Simulation summary

Crystal	Theory	Remark	hop frequency per pathway in the easiest direction at 25 °C [s⁻¹]	hop frequency per pathway in the easiest direction at 100 °C [s⁻¹]	hop frequency per pathway in the easiest direction at 250 °C [s⁻¹]	hop frequency per pathway in the easiest direction at 400 °C [s⁻¹]
adsorbed Al monomer on Cu(110) stretched biaxially by 1.5%	transition-state theory on RPBE with r2SCAN+rVV10's prefactor	not checked against measurements	2e+09	8.8e+09	4.8e+10	1.2e+11
adsorbed Ni monomer on compressively strained Ta(110) (3%, biaxial)	transition-state theory on PBEsol with r2SCAN+rVV10's prefactor	not checked against measurements	20000	790000	5.3e+07	5.5e+08
adsorbed Ti monomer on compressively strained Rh(111) (3%, biaxial)	transition-state theory on PBEsol	not checked against measurements	1.1e+08	8.3e+08	8.6e+09	3.2e+10
single lead atom on the (111) face of aluminum	transition-state theory on PBEsol with r2SCAN+rVV10's prefactor	the same calculation in r2SCAN+rVV10 missed its lab check on barriers; only a scale, as the barrier is under 3 kT	3.6e+11	4.3e+11	5.3e+11	6e+11